DFT results

| formula | symmetry | theory | volume [Å3/atom] |
|---|---|---|---|
| VPt2Sb3 | R-3, No. 148 | r²SCAN+rVV10 | 22.5 |